DFT results

Crystal & Space group & System & Method & Remark & net magnetic moment μ [μB per atom] \\
\hline
FePtCu & No. 44 & magnetic configuration: parallel & AM05 & - & 1.07 \\
Co$_2$NiPd$_3$ & No. 156 & keeping the Co$_2$NiCu$_3$ lattice & TPSS & - & 0.85 \\
IrCuO$_4$ & No. 65 & - & N12 & - & 0.09 \\
Ta$_6$Co$_5$Cu & No. 71 & - & r2SCAN meta-GGA & - & 0.77 \\
FeRhPt & No. 107 & [001], [100] shear strain component = +2.4% & r2SCAN+SOC & not the ground state & 1.37 \\
Li$_7$Mn$_5$O$_{12}$ & No. 10 & (100) biaxial strain, ε = -2% & HSE06 hybrid DFT & - & 0.50 \\
V$_4$Mo$_3$Co & No. 123 & - & r2SCAN meta-GGA & - & 0.18 \\
O3-LiCrO$_2$ & - & (11$\bar{2}$0)-layered antiferromagnetic order & r2SCAN meta-GGA & - & 0.00 \\
β-oxygen (O) & - & P = 1 GPa & r2SCAN+D3(BJ)+SOC & - & 1.00 \\
SrRhAg$_2$F$_8$ & No. 119 & - & HSE06 hybrid DFT & - & 0.08 \\
Cr$_4$AgHgSe$_8$ & No. 216 & - & PBEsol+SOC & - & 0.79 \\
MnPtTe & No. 160 & -1.5% strain along the [1$\bar{1}$00] axis, no transverse cell relaxation & DFT (PBEsol) & - & 0.00 \\
VSn$_3$Se$_5$Te$_3$ & No. 156 & - & rVV10 & - & 0.11 \\
Fe$_3$Mo & No. 223 & - & DFT (PBEsol) & - & 1.38 \\
MnCoPtAl & No. 216 & +1% biaxial strain parallel to (110), zero out-of-plane strain & DFT (PBEsol) & - & 1.25 \\
Mo$_2$Ta$_2$S$_3$Te$_5$ & No. 156 & - & PBEsol+SOC & - & 0.04 \\